Calculations on tetragonal lithium indium telluride (I4̄2d, #122) (at the lattice parameters of LiGaTe₂) with DFT-PBEsol yield a lowest optical phonon at the zone centre (negative if imaginary) of 25.85 cm⁻¹, a mean electronic relative permittivity of 7.573 and a long-wavelength refractive index (mean over directions) of 2.752.
With DFT (r2SCAN), we obtain for tetragonal RbTl₂TaSe₄ (I4̄2m, #121) a lowest optical phonon at the zone centre (negative if imaginary) of 25.23 cm⁻¹.
Calculations on trigonal Sn₆GeC₅ (P3m1, #156) with PET-OMat-S (machine-learned potential) yield a lowest optical phonon at the zone centre (negative if imaginary) of -301.2 cm⁻¹.
With MACE-MPA-0 (machine-learned potential), we obtain for orthorhombic LaMnAl (Imma, #74) a lowest optical phonon at the zone centre (negative if imaginary) of 69.47 cm⁻¹.
With DFT-PBEsol, we obtain for monoclinic La₄CoBi₂ (P2₁/m, #11) a lowest optical phonon at the zone centre (negative if imaginary) of 26.45 cm⁻¹.
Calculations on rhombohedral Pb₇S₂SeTe₄ (R3m, #160) with SevenNet-l3i5 (machine-learned potential) yield a lowest optical phonon at the zone centre (negative if imaginary) of 14.78 cm⁻¹.
With SevenNet-0 (machine-learned potential), we obtain for hexagonal Fe₄SnC₂Se (P6̄m2, #187) a lowest optical phonon at the zone centre (negative if imaginary) of -35.04 cm⁻¹.
With PET-OMAD-S (machine-learned potential), we obtain for tetragonal Ta₅Cu₃ (P4/mmm, #123) a lowest optical phonon at the zone centre (negative if imaginary) of 48.16 cm⁻¹.
Calculations on PbTe3 (P4/nmm) with MACE-MPA-0 (machine-learned potential) yield a lowest optical phonon at the zone centre (negative if imaginary) of 20.75 cm⁻¹.
With BEEF-vdW, we obtain for tetragonal Ga₂AlP₂As (I4/mmm, #139) a lowest optical phonon at the zone centre (negative if imaginary) of 46.29 cm⁻¹.
Calculations on monoclinic C₆H₂Cl₂O₄ (P2₁/c, #14) (at 1.5 gigapascals) with PET-OMat-S+D3(BJ) (machine-learned potential) yield a lowest optical phonon at the zone centre (negative if imaginary) of 76.29 cm⁻¹.
Calculations on tetragonal LaPt₅As (P4/mmm, #123) with PET-OMat-S (machine-learned potential) yield a lowest optical phonon at the zone centre (negative if imaginary) of 65.56 cm⁻¹.